Calculated properties

r2SCAN with HSE06 band edges run on ErMoO4Cl in C2/m, molybdenum-on-erbium antisite defect (MoEr) (remark: 4f levels left out) finished: (+3/+2) defect level above the top of the valence band = 0.58 eV, (+3/+2) defect level below the bottom of the conduction band = 3.17 eV, (+2/+1) defect level above the top of the valence band = 1.20 eV, (+2/+1) defect level below the bottom of the conduction band = 2.56 eV, (+1/0) defect level above the top of the valence band = 1.78 eV, (+1/0) defect level below the bottom of the conduction band = 1.97 eV